Calculated properties

gaseous NbCl5(py)⁻, doublet, anion of: pentachloro(pyridine)niobium
functional: ωB97X-D3(BJ)
shortest center-to-ligand Nb-Cl distance: 2.347 angstrom
longest Nb(center)–Cl(ligand) distance: 2.423 angstrom
interatomic distance d(Nb-N): 2.349 angstrom
smallest Cl–Nb–Cl valence angle: 90 °
maximum Cl-Nb-Cl angle: 176 °
smallest angle subtended at niobium by its chlorine and nitrogen neighbours: 81 °